First-principles data

NaCd (Fd-3m); r2SCAN; modulus of rigidity 11 GPa; tensile modulus 29 GPa
ternary skutterudite Ge3Ir2S3 (R-3); r2SCAN+rVV10; bulk modulus B_0 139 GPa
wurtzite CdTe, Co interstitial (Co_{i}); r2SCAN+rVV10; ΔV_rel(Co_i) 7.9 Å3; change in total cell magnetisation on addition of one cobalt atom 1.12 μ_B
antiperovskite Yb3PbO(111) surface; r2SCAN; surface energy σ 1.08 J m-2
Ca2In2S5 (P-3m1); a fit to the RPA's screening (on r2SCAN's bands); screening wavenumber 1.23 Å⁻¹
CaTeO3 (Pnma); r2SCAN+rVV10; bulk modulus B_0 72 GPa
La4SiO2 (R-3m); r2SCAN (remark: the magnetic order is undecided); total magnetic moment per atom 0.15 Bohr magnetons per atom
Sc2FeGa8(001) surface (P4/mmm); r2SCAN; surface energy σ 1.14 J m-2
Nb2Ni3Ga (P63/mmc), (11-23) surface; r2SCAN; surface energy σ 2.44 J m-2
LiCuIn4 (I422), (312) surface; r2SCAN; surface energy σ 0.53 J m-2
ScGaO3 (P63cm); the study of doping limits (r2SCAN, against HSE06's band edges); n-type doping limit below the conduction band minimum 0.21 eV; p-type pinning energy relative to the VBM 1.31 eV; doping limit (lesser of n-type and p-type) 0.21 eV
inverse spinel NiFe2O4(100) surface (Imma), on: anion; r2SCAN+U; energy of adsorption E_ad of H bound to an anion -1.89 eV